DFT results

1. SrAg2Zn in R3m, (11-20)-oriented surface, 4.5 Å thin film: LDA workfunction 3.51 eV
2. InSb2Te4 in R-3m, 2D form, 1-layer-thick film: HSE03 workfunction 4.63 eV